- the reaction Mo(CH2CHCH2)Cp(CO)2* → Mo(CH2CHCH2)Cp(CO)* + CO* on Mo(110) precovered with 4.6 H per nm², 1.75 nm² cell: harmonic transition-state theory on r²SCAN+rVV10//rev-vdW-DF2 (remark: the same calculation in rev-vdW-DF2 missed its lab check on clean surfaces' barriers; may be too fast, as any rise to the separated fragments isn't counted) log10 of the reactive sticking probability at 300 °C, assuming no blocking by the layer 0.0
- reaction Rh(acac)(cod)* → Rh(cod)* + acac* on Rh(111) precovered with 1.3 acac per nm², 1.57 nm² cell, acac: acetylacetonate, cod: 1,5-cyclooctadiene: harmonic transition-state theory on RPBE//rev-vdW-DF2 (remark: may be too fast, as any rise to the separated fragments isn't counted) log10 of the reactive sticking probability at 300 °C, assuming no blocking by the layer -19.9